Calculated properties

HISS predicts that a-InGaZnO4 with interstitial O (at a site where it rests at charge 0 as a peroxide ion, with O bonded to Ga at 1.86 Å, Ga at 2.25 Å, and O bonded to Zn at 1.92 Å, Fermi level at the conduction band minimum, against ½O2) (remark: a learned potential made the glass; not checked against measurements, and a related check on crystals missed; one site in one model; includes a lasting rearrangement of the glass) has a defect formation energy, q = 0 of 0.95 eV and a defect formation energy, q = -2 of -2.46 eV.
DD-PBE0 on HSE06 geometries gives a complex of a C substitutional on O and an O monovacancy (C_O–V_O) in ordered Hf0.5Zr0.5O2 in Pc, monoclinic (polar orthorhombic phase, Hf and Zr in alternate (001) planes, charge +1, spin 1/2, on the O site with 2 Hf and 2 Zr at a mean 2.19 Å and the O site with 2 Hf and 2 Zr at a mean 2.19 Å, about C1 symmetry, nucleus: Zr with 6 O at 2.06 to 2.28 Å and 1 C at 2.32 Å, 2.32 Å from the atom with the most spin) (remark: this charge is never the stable one) a ⁹¹Zr quadrupole coupling constant CQ of -13.8 MHz and an integrated spin magnetization in the atom's Voronoi volume of 0.051 electrons.
ωB97M(2)//PBE0-D3(BJ) predicts that the gas-phase reaction Sn(tBu)4 → SnH(tBu)3 + Me2C=CH2 (remark: not checked against measurements) has a one-step activation enthalpy at 298 K of 350.6 kJ mol⁻¹.
harmonic transition-state theory on RPBE//rev-vdW-DF2 gives H loss from CH3CH2CH3* to give CH3CH2CH2* and H* on the Si-terminated (210) facet of HfSi (axis convention b < c < a) (remark: the reactant is unbound in this method, so this means little) a log10 of the forward rate coefficient in s⁻¹ at 200 °C of -0.6, a log10 of the forward rate coefficient in s⁻¹ at 300 °C of 1.6 and a log10 of the forward rate coefficient in s⁻¹ at 400 °C of 3.2.
ωB97X-D3(BJ) gives the gas-phase reaction Ru(dmpd)2 + Si(OH)4 → Ru(OSi(OH)3)(dmpd) + Hdmpd (second reactant: a molecular model of a silanol, in a model with no Si-H; surface modeled: silica; Hdmpd: 2,4-dimethyl-1,3-pentadiene, dmpd: 2,4-dimethylpentadienyl) a Δ‡S at 298 K and 1 bar (singlet PES, referenced to separated reactants) of -181.0 J/(mol K) and a zero-point energy correction to the activation enthalpy from separated reactants (singlet pathway) of -8.6 kJ mol⁻¹.
HSE06 on r2SCAN geometries predicts that a Zn atom (bonded to 4 O at 1.96 to 2.03 Å) in non-crystalline In-Zn oxide of metal composition In:Zn = 1:2 (defect-free, quenched sample 2) (remark: such values missed their lab check; a learned potential made the glass) has a ⁶⁷Zn C_Q of -10.6 MHz.
r2SCAN + a Boltzmann size-effect model predicts that VRh3 in Pm-3m, cubic ((111) top surface, current in that plane and perpendicular to [10-1], single crystal with fully diffuse surfaces) (remark: not checked against measurements; its bulk resistivity comes from a calculation that missed its lab check) has a square-wire resistivity at 295 K and 5 nm linewidth of 27.8 uOhm cm, a square-wire resistivity at 295 K and 10 nm linewidth of 19.1 uOhm cm and a square-wire resistivity at 295 K and 20 nm linewidth of 14.6 uOhm cm.
RPBE//r2SCAN+rVV10 gives the reaction S (adatom) + Si (top layer) → S (top layer) + Si (adatom) (an adatom's exchange into the top layer) on clean Si(001)-2×1, strained by −3.0% in its plane (2.22 nm² cell) (remark: not checked against measurements) a reaction energy (negative = exothermic) of 0.61 eV and an energy of reaction to the product, lowest-energy site found of 0.43 eV.
r2SCAN+rVV10 gives one niobium atom on an unsupported, defect-free monolayer of GaSe (at its deepest site) an out-of-plane distance from the center plane of the sheet of 0.00 Å, a net Bader charge of Nb of 0.71 e, a Hirshfeld magnetic moment of Nb of 0.61 μ_B, a total magnetic moment of 1 μ_B, a nearest-neighbor Nb–Ga distance of 2.59 Å and a nearest-neighbor Nb–Se distance of 2.96 Å.
RPBE gives the jump of one matrix aluminum atom into an adjacent vacant aluminum site in Os2Al3 in I4/mmm, tetragonal (2.68 Å jump with fractional vector -0.5, -0.5, 0.11, from the 4e Al site to an equivalent one) (remark: not checked against measurements) a forward hop barrier of 0.87 eV.
HSE06-D3(BJ)//r2SCAN+rVV10 predicts that MoCl5 adsorbed on a full inhibitor layer of bis(dimethylamino)dimethylsilane (bound by SiMe2(NMe2)2 + H* → SiC4H12N* + C2H7N; 1.8 per nm²), less one molecule per cell, on amorphous Al2O3 with 7.2 OH per nm² (1.11 nm² cell) (remark: not checked against measurements; one patch of a glass that a learned potential made; the slab has a lower form) has an E_ads of the molecule (negative = bound) of -1.79 eV.
ωB97X-D3(BJ) gives the product-side complex on the gas-phase ligand-exchange pathway from ZnCl2 + AlH(CH3)2 to ZnHCl + Al(CH3)2Cl (singlet) a distance between the Zn and Cl atoms whose bond is broken in the reaction of 2.31 Å, a Mayer bond order of the Zn–Cl bond broken in the reaction of 0.59, a distance between the Al and H atoms whose bond is broken in the reaction of 4.73 Å, a Mayer bond order of the Al–H bond broken in the reaction of 0.00, a Zn-H internuclear distance for the bond formed in going from reactants to products of 1.54 Å and a Mayer bond order for the zinc–hydrogen bond established in the course of the reaction of 0.97.
rev-vdW-DF2 gives the reaction Si(CH3)2(N(C(CH3)(NCH3))(CH3))* → Si(CH3)(N(C(CH3)(NCH3))(CH3))* + CH3* on Cu(111) (remark: this method missed its lab check) a forward activation barrier from the adsorbed reactant of 1.35 eV.
ωB97M(2)//PBE0-D3(BJ) gives the gas-phase reaction Sn(iPr)(NMe2)3 + NH3 → Sn(iPr)(NH2)(NMe2)2 + HNMe2 (remark: not checked against measurements; the barrier from the reactants' complex may be much higher) a ΔH‡ (298 K), one step, relative to separated reactants of 49.4 kJ mol⁻¹.
HISS + transition-state theory with a kT/h prefactor predicts that an As dangling bond (back-bonds to one As, one Ga and one In) near Al2O3 on In0.5Ga0.5As(001) with an As-terminated surface (1.3 Å into the In0.5Ga0.5As from interface 1, the upper As-terminated (001) face of In0.5Ga0.5As against Al2O3, total charge +1, reaction: As-H + H on an anion → bare As + H2) (remark: one path at one site in one model; a lower spin state wasn't relaxed; not checked against measurements) has a decadic logarithm of the ZPVE-corrected rate constant of the reverse reaction in s⁻¹ at 125 °C of -4.1 and a decadic logarithm of the ZPVE-corrected rate constant of the reverse reaction in s⁻¹ at 400 °C of 3.1.
transition-state theory on r2SCAN+rVV10 predicts that RuO4 adsorbed on a full inhibitor layer of benzotriazole (bound by benzotriazole → C6H5N3*; 1.9 per nm²) on bare Ru(0001) (1.57 nm² cell, gas at 10 Pa) (remark: not checked against measurements; with estimated vibrations) has a log10 of the equilibrium fractional coverage by the intact molecule at 250 °C, ignoring reactions of 0.0.